{"compound": "RuCoCu", "space_group": "P-3m1", "method": "PBEsol", "DOS within ~0.2 eV of EF [states/eV per atom]": 1.102, "spin polarisation of the electronic states near the Fermi level [%]": -10.80, "Hill-averaged shear modulus GH [GPa]": 103.3, "aggregate Young's modulus Y (VRH) [GPa]": 269.9, "elastic stiffness constant C11 [GPa]": 414.6, "elastic stiffness constant C12 [GPa]": 183.1}
{"compound": "HAlSO₅", "space_group": "#15", "system": "Hᵢ×, 32-atom cell", "method": "PBEsol", "remark": "doubtful: the cell's symmetry or starting geometry may have kept it from a lower structure", "maximum change in position of a host atom [Å]": 0.523}